Simulation summary

- tantalum monoboride(001) surface (space group #63), film thickness 6.3 Å: r²SCAN density of states N(E) averaged over approximately EF ± 0.2 eV 0.325 states/eV per atom
- ordered Cd0.5Zn0.5S(11-20) surface (space group #156), film thickness 7.9 Å: GGA-PBEsol EA 3.98 eV